| Formula | Space group | Case | Method | Remark | Calculated band gap [eV] | observed |
|---|---|---|---|---|---|---|
| In₃GaN₄ | Cm, #8 | +1.2% biaxial strain in the (001) plane | HSE06 hybrid DFT | - | 0.83 | - |
| zincblende gallium(III) arsenide | F4̄3m, #216 | +3% shear strain between [110] and [001] | PBE+D3 | - | 0.18 | unstrained GaAs (sphalerite, F-43m): band gap = 1.42 eV (298 K) |
| AlBN₂ | P4̄m2, #115 | +1% biaxial strain in the (100) plane | GW (G0W0 from PBE) | - | 4.40 | - |
| GaAl2P3 | P3m1 | on the lattice of GaAl2As3 | PBE+D3(BJ) | - | 1.48 | - |
| La₂ReO₅ | P4/n, #85 | - | HSE06 hybrid DFT | - | 2.00 | - |
| NaAgSe | I4/mmm | - | LAK | doubtful: the cell isn't fully relaxed | 1.91 | - |
| Nb₃NiZn | I4mm, #107 | -1.6% uniaxial strain along [100] | DFT (PBE) | - | 0.00 | - |
| Mg₄SSeTe₂ | P4mm, #99 | - | DFT-LDA | - | 0.89 | - |
| Li₂GeMoO₆ | R3̄, #148 | - | DFT-LDA | - | 2.48 | - |
| TiMoS₂Se₂ | P3m1, #156 | +4.5% biaxial strain in the (0001) plane, other dimensions held | DFT-LDA | - | 0.00 | - |
| Ge₆SSe₂Te₃ | C2, #5 | +0.5% biaxial strain in the (001) plane | DFT (PBE) | - | 0.23 | - |
| hafnium zirconate | R3̄m, #166 | - | HSE06 hybrid DFT | - | 5.11 | - |
| zinc-blende CdS | F-43m | at 8 GPa | GW (G0W0 from PBE) | - | 2.19 | CdS (cubic, F-43m) at ambient pressure: band gap = 2.41 eV |
| SnGeSi₄ | Imm2, #44 | +0.5% biaxial strain in the (001) plane | HSE06@PBE | - | 0.81 | - |
| Y₂In₃BN₆ | Cm, #8 | on the lattice of Sc2In3BN6 | DFT-LDA | - | 0.73 | - |
| B20 MnSi | P213 | -0.5% biaxial strain in the (001) plane | DFT (PBEsol) | - | 0.00 | unstrained MnSi (P213): band gap = 0 eV (a metal, no gap) |